Computed values

According to r2SCAN+rVV10, HgINa in #63 has a mass density of 6.32 g/cc, a formation energy ΔE_cp relative to the most competing phases of 60 meV/atom, a cohesive energy per atom of 2.03 eV atom⁻¹ and a DOS at the Fermi level of 0.09 per eV per atom.
According to r2SCAN, ReGa3 in Cmmm has a mass density of 9.03 g/cc, a formation energy ΔE_cp relative to the most competing phases of 152 meV/atom, a cohesive energy per atom of 4.00 eV atom⁻¹ and a DOS at the Fermi level of 0.35 per eV per atom.
At the r2SCAN level, LiZnF3 in R3c shows a mass density of 4.21 g/cc, a formation energy ΔE_cp relative to the most competing phases of 6 meV/atom and a cohesive energy per atom of 3.95 eV atom⁻¹.
According to rev-vdW-DF2, CdHRaTl in #129 has a mass density of 8.30 g/cc, a formation energy ΔE_cp relative to the most competing phases of 39 meV/atom and a DOS at the Fermi level of 0.49 per eV per atom.
According to optB86b-vdW, AuCl in #141 has a mass density of 7.78 g/cc and a formation energy ΔE_cp relative to the most competing phases of 16 meV/atom. As measured, it has a density of 7.6 g/cm³.
At the r2SCAN level, CuSe3SrY in #63 shows a mass density of 5.39 g/cc, a formation energy ΔE_cp relative to the most competing phases of -38 meV/atom and a cohesive energy per atom of 4.70 eV atom⁻¹.
According to r2SCAN, PbS2Ta in #166 has a mass density of 8.42 g/cc, a cohesive energy per atom of 5.06 eV atom⁻¹ and a DOS at the Fermi level of 0.402 per eV per atom.
According to optB88-vdW, Ca3NP in #148 has a mass density of 2.43 g/cc.
At the r2SCAN+rVV10 level, AlF5Mg in #15 shows a mass density of 3.16 g/cc, a formation energy ΔE_cp relative to the most competing phases of 49 meV/atom and a cohesive energy per atom of 5.27 eV atom⁻¹.
According to r2SCAN, CuGaGe2P4 in #7 has a mass density of 4.32 g/cc, a formation energy ΔE_cp relative to the most competing phases of 13 meV/atom and a cohesive energy per atom of 3.74 eV atom⁻¹.
According to PBE, AgBaK in #63 has a mass density of 3.20 g/cc, a formation energy ΔE_cp relative to the most competing phases of 29 meV/atom, a cohesive energy per atom of 1.92 eV atom⁻¹ and a DOS at the Fermi level of 0.72 per eV per atom.
At the r2SCAN level, Na2NiP in #194 shows a mass density of 2.37 g/cc, a cohesive energy per atom of 2.89 eV atom⁻¹ and a DOS at the Fermi level of 0.596 per eV per atom.
According to r2SCAN, CsRbAu in C2/m has a mass density of 3.99 g/cc and a cohesive energy per atom of 1.85 eV atom⁻¹.
At the PBEsol level, Bi3F18Rb4Tl5 in #143 shows a mass density of 6.08 g/cc.
According to r2SCAN, Ga16LiPt8 in #225 has a mass density of 10.55 g/cc, a formation energy ΔE_cp relative to the most competing phases of 0 meV/atom, a cohesive energy per atom of 4.34 eV atom⁻¹ and a DOS at the Fermi level of 0.33 per eV per atom.
According to r2SCAN+rVV10, BiSnTe in #129 has a mass density of 7.87 g/cc, a formation energy ΔE_cp relative to the most competing phases of 68 meV/atom, a cohesive energy per atom of 2.96 eV atom⁻¹ and a DOS at the Fermi level of 0.34 per eV per atom.
At the r2SCAN level, AgF6Rb in #148 shows a mass density of 4.08 g/cc, a formation energy ΔE_cp relative to the most competing phases of -41 meV/atom and a cohesive energy per atom of 2.63 eV atom⁻¹.
At the r2SCAN level, C5HoTa4 in #87 shows a mass density of 13.40 g/cc, a formation energy ΔE_cp relative to the most competing phases of 39 meV/atom and a DOS at the Fermi level of 0.26 per eV per atom.
According to rev-vdW-DF2, CNOF5 in Cm has a mass density of 1.86 g/cc and a formation energy ΔE_cp relative to the most competing phases of 14 meV/atom.
At the r2SCAN level, AuHfLiZn in #216 shows a mass density of 11.63 g/cc, a formation energy ΔE_cp relative to the most competing phases of 31 meV/atom and a cohesive energy per atom of 3.61 eV atom⁻¹.
According to r2SCAN+rVV10, CLi2O2Ti2 in #166 has a mass density of 4.07 g/cc, a formation energy ΔE_cp relative to the most competing phases of 25 meV/atom, a cohesive energy per atom of 5.78 eV atom⁻¹ and a DOS at the Fermi level of 0.28 per eV per atom.
According to r2SCAN, CdAs2O6 in P-31m has a mass density of 5.97 g/cc, a formation energy ΔE_cp relative to the most competing phases of -65 meV/atom and a cohesive energy per atom of 4.06 eV atom⁻¹.
According to r2SCAN, MgPdP in P-62m has a mass density of 5.74 g/cc, a formation energy ΔE_cp relative to the most competing phases of 44 meV/atom, a cohesive energy per atom of 3.73 eV atom⁻¹ and a DOS at the Fermi level of 0.54 per eV per atom.
According to r2SCAN+rVV10, Ge3Y in #63 has a mass density of 6.23 g/cc, a cohesive energy per atom of 4.64 eV atom⁻¹ and a DOS at the Fermi level of 0.287 per eV per atom.
According to r2SCAN, SSeSn2 in #160 has a mass density of 5.42 g/cc, a formation energy ΔE_cp relative to the most competing phases of 71 meV/atom and a cohesive energy per atom of 3.40 eV atom⁻¹.
At the r2SCAN+rVV10 level, Al2PbS4 in #82 shows a mass density of 3.91 g/cc, a formation energy ΔE_cp relative to the most competing phases of 54 meV/atom and a cohesive energy per atom of 4.35 eV atom⁻¹. In the lab, Al2PbS4 (tetragonal) shows a density of 4.05 g/cm³ (X-ray density).
According to r2SCAN+rVV10, AlH2Th in #63 has a mass density of 8.05 g/cc, a formation energy ΔE_cp relative to the most competing phases of 60 meV/atom, a cohesive energy per atom of 4.17 eV atom⁻¹ and a DOS at the Fermi level of 0.32 per eV per atom.
According to r2SCAN, GeP2 in #36 has a mass density of 3.15 g/cc and a cohesive energy per atom of 3.56 eV atom⁻¹.
According to r2SCAN, BiTa7 in #200 has a mass density of 16.28 g/cc, a formation energy ΔE_cp relative to the most competing phases of 63 meV/atom, a cohesive energy per atom of 7.19 eV atom⁻¹ and a DOS at the Fermi level of 0.45 per eV per atom.
According to r2SCAN+rVV10, β-BiCsS2 has a mass density of 4.88 g/cc and a cohesive energy per atom of 3.25 eV atom⁻¹.
According to r2SCAN, Mo2O15Te2W in #9 (no spin) has a mass density of 5.89 g/cc and a cohesive energy per atom of 4.93 eV atom⁻¹.
According to r2SCAN, In4NaPb3 in #187 has a mass density of 8.13 g/cc, a formation energy ΔE_cp relative to the most competing phases of 61 meV/atom, a cohesive energy per atom of 2.43 eV atom⁻¹ and a DOS at the Fermi level of 0.50 per eV per atom.